| crystal | case | theory | remark | result |
|---|---|---|---|---|
| hydrogenated a-SiCN containing 39 atom % H (Si36N22C28H54 supercell) | reaction Si-CH3 + HCl → Si-Cl + CH4 of one molecule with one Si-CH3 bond, avg. over 3 typical bond sites | rev-vdW-DF2 on r2SCAN+rVV10 geometries | barely checked against measurements; the glass is a bond-switching model; probably about 0.2 eV too low, to judge by coupled cluster on molecules; many such bonds gave no path; at some sites a higher saddle may lie on the way | transition-state energy (relative to the free gas and the empty glass) 1.16 eV; activation barrier (from the molecule's lowest state beside the bond) 1.62 eV |
| H-terminated 4H-SiC(0001) (one H per surface Si atom) | reaction Si-H* + MoOCl4 → Si-Cl* + MoHOCl3, 0.98 nm² surface unit cell | HSE06-D3(BJ)//r2SCAN+rVV10 with a ωB97M-V cluster correction | r2SCAN+rVV10 missed its lab check on barriers; on the hexagonally stacked one of this polytype's two terraces | transition-state energy (relative to the separated reactants) 1.23 eV |
| amorphous Al2O3 with 7.2 OH per nm² | reaction O-H* + MoCp2H2 → O-MoH2(C5H5)* + CpH (MoCp2H2 = bis(cyclopentadienyl)dihydridomolybdenum) at a full inhibitor layer of acetylacetone (enol) (bound by Hacac + OH* → C5H7O2* + H2O; 3.6 per nm²), less one molecule per cell,, 1.11 nm² cell | HSE06-D3(BJ)//r2SCAN+rVV10 | not checked against measurements; an unconfirmed saddle; one patch of a glass that a learned potential made; the slab has a lower form | transition-state energy (relative to the separated reactants) 2.12 eV; activation barrier (from the adsorbed state) 2.82 eV; shift of the transition-state energy by the inhibitor (inhibited less uninhibited surface, each at its best site) 1.47 eV |
| pristine Ru(0001) | reaction [C7H5O]* + HfCp(NMe2)3 → NMe2* + [C7H5O]Hf(C5H5)(NMe2)2* (HfCp(NMe2)3 = (cyclopentadienyl)tris(dimethylamido)hafnium) at a full inhibitor layer of benzaldehyde (bound by benzaldehyde → C7H5O* + ½ H2; 2.5 per nm²), 1.57 nm² surface unit cell | rev-vdW-DF2//r2SCAN+rVV10 | not checked against measurements; a higher saddle may lie on the way; a surface atom is drawn up, over an unknown barrier; from a constrained structure, not a true saddle | transition-state energy (relative to the separated reactants) 1.50 eV; activation barrier (from the adsorbed state) 2.36 eV |
| bare W(110) | reaction Hf(OtBu)4 → Hf(OtBu)3* + OtBu* (Hf(OtBu)4 = tetrakis(tert-butoxo)hafnium) at a full inhibitor layer of bis(dimethylamino)dimethylsilane (bound by SiMe2(NMe2)2 → SiC4H12N* + C2H6N*; 1.3 per nm²), 1.48 nm² cell | optB88-vdW//r2SCAN+rVV10 | not checked against measurements; from a constrained structure, not a true saddle; the inhibitors move aside, over an unknown barrier | transition-state energy (relative to the separated reactants) 2.20 eV; activation barrier (from the adsorbed state) 3.37 eV; shift of the transition-state energy by the inhibitor (inhibited less uninhibited surface, each at its best site) 4.63 eV |
| a-SiO2 slab with 4.1 surface OH per nm² | reaction O-H* + Ru(chd)(CO)3 → O-Ru(CO)3(chd·H)* (Ru(chd)(CO)3 = tricarbonyl(1,3-cyclohexadiene)ruthenium) at a full inhibitor layer of acetic acid (bound by AcOH + OH* → C2H3O2* + H2O; 3.4 per nm²), 1.45 nm² surface unit cell | optB88-vdW//r2SCAN+rVV10 | not checked against measurements; one patch of a glass that a learned potential made; the slab has a lower form | transition-state energy (relative to the separated reactants) 2.15 eV; activation barrier (from the adsorbed state) 3.09 eV; shift of the transition-state energy by the inhibitor (inhibited less uninhibited surface, each at its best site) 2.50 eV; reaction energy (from the separated reactants to the adsorbed products) 1.01 eV |
| HfSiO4 glass | reaction Si-O + H2 → Si-H + H-O of one molecule with one Si-O bond, for one representative 1.62 Å Si–O bond, attacked Si coordinated by 4 O, leaving O by 2 Si, Si–O–Si angle 133° | PBE0-D3(BJ) on r2SCAN+rVV10 geometries | barely checked against measurements; a learned potential made the glass; probably about 0.2 eV too low, to judge by coupled cluster on molecules; the search is unsure in glasses with a metal | transition-state energy (relative to the free gas and the empty glass) 2.55 eV; activation barrier (from the molecule's lowest state beside the bond) 2.66 eV |
| a-Si3N4 with 4.3 NH2/nm² and 4.3 NH/nm² | reaction [C5H7O2]* + HfCp(NMe2)3 → NMe2* + [C5H7O2]Hf(C5H5)(NMe2)2 (HfCp(NMe2)3 = (cyclopentadienyl)tris(dimethylamido)hafnium) at a full inhibitor layer of acetylacetone (enol) (bound by Hacac + NH2* → C5H7O2* + NH3; 3.4 per nm²), less one molecule per cell,, 1.16 nm² surface unit cell | HSE06-D3(BJ)//r2SCAN+rVV10 | not checked against measurements; from a constrained structure, not a true saddle; its edge-sharing tetrahedra may be unusually reactive; one patch of a glass that a learned potential made; the slab has a lower form | transition-state energy (relative to the separated reactants) 3.70 eV; activation barrier (from the adsorbed state) 4.58 eV |
| amorphous hydrogenated silicon carbide (a-SiC:H) containing 42 at.% hydrogen (Si40C44H60 model) | reaction Si-H + HF → Si-F + H2 of one molecule with one Si-H bond, avg. over 3 typical bond sites | rev-vdW-DF2 on r2SCAN+rVV10 geometries | barely checked against measurements; the glass is a bond-switching model; probably about 0.2 eV too low, to judge by coupled cluster on molecules | transition-state energy (relative to the free gas and the empty glass) 1.31 eV; activation barrier (from the molecule's lowest state beside the bond) 1.62 eV |
| pristine Co(0001) | reaction C4H9S* + H2O → BuSH + OH* at a full inhibitor layer of butanethiol (bound by BuSH → C4H9S* + ½ H2; 6.1 per nm²), 1.47 nm² surface unit cell | rev-vdW-DF2//r2SCAN+rVV10 | r2SCAN+rVV10 missed its lab check on layers' densities and losses; a higher saddle may lie on the way | transition-state energy (relative to the separated reactants) 1.29 eV; largest barrier from a minimum on the path itself 0.87 eV |
| a-HfO2 slab with 6.7 surface OH per nm² | reaction [C11H19O2]* + HfCp(NMe2)3 → NMe2* + [C11H19O2]Hf(C5H5)(NMe2)2* (HfCp(NMe2)3 = (cyclopentadienyl)tris(dimethylamido)hafnium) at a full inhibitor layer of 2,2,6,6-tetramethyl-3,5-heptanedione (enol) (bound by Hthd + OH* → C11H19O2* + H2O; 1.7 per nm²), less one molecule per cell,, 1.19 nm² surface unit cell | optB88-vdW//r2SCAN+rVV10 | not checked against measurements; from a constrained structure, not a true saddle; one patch of a glass that a learned potential made | transition-state energy (relative to the separated reactants) 1.28 eV; activation barrier (from the adsorbed state) 2.72 eV |
| pristine Mo(110) | reaction Mo(PhEt)2 → C16H19Mo* + H* (by C-H scission; Mo(PhEt)2 = bis(ethylbenzene)molybdenum) at a full inhibitor layer of pyridine (bound by pyridine → C5H4N* + ½ H2; 4.6 per nm²), less one molecule per cell,, 1.54 nm² surface unit cell | rev-vdW-DF2//r2SCAN+rVV10 | not checked against measurements; a spectator ligand has slipped on or left its metal; a structure isn't fully relaxed | transition-state energy (relative to the separated reactants) 1.26 eV; shift of the transition-state energy by the inhibitor (inhibited less uninhibited surface, each at its best site) 4.35 eV; reaction energy (from the separated reactants to the adsorbed products) -0.02 eV |